An O atom (bonded to 3 In and 1 Ga; 3.54 Å from the defect) at interstitial H (charge +1; as a hydroxyl; nearest metals Zn at 2.3 Å, Zn at 2.4 Å, Zn at 2.5 Å, In at 2.5 Å and In at 2.7 Å) in amorphous InGaZnO4 was studied in r2SCAN (remark: such values missed their lab check; a learned potential made the glass), where its quadrupole coupling C_Q of ¹⁷O equals 2.16 MHz and its field-gradient asymmetry η equals 0.51.
Within r2SCAN, an O atom (bonded to 1 In and 2 Ga at 1.84 to 2.09 Å) in amorphous In-Ga-Zn oxide (In:Ga:Zn = 4:2:3) (defect-free, quenched sample 6) (remark: such values missed their lab check; a learned potential made the glass) is found to have a quadrupole coupling C_Q of ¹⁷O of 5.22 MHz and a field-gradient asymmetry η of 0.35.
An O atom (bonded to 4 Zn; 3.09 Å from the defect) at an O vacancy (charge 0; the missing O was bonded to 2 In and 1 Zn; nearest metals Zn at 1.6 Å, In at 1.9 Å, In at 2.3 Å, Zn at 2.7 Å and Zn at 3.1 Å) in amorphous InZnO_x (In/Zn = 1/3) was studied in HSE06 on r²SCAN geometries (remark: such values missed their lab check; a learned potential made the glass; it may ionize in a larger cell), where its quadrupole coupling C_Q of ¹⁷O equals 1.62 MHz.
Within r2SCAN, an O atom (bonded to 2 Ga and 1 Zn at 1.86 to 2.02 Å) in In-Ga-Zn oxide (amorphous, 2:2:1 metal atomic ratio) (quenched sample no. 5, free of defects) (remark: such values missed their lab check; a learned potential made the glass) is found to have a quadrupole coupling C_Q of ¹⁷O of 3.51 MHz and a field-gradient asymmetry η of 0.52.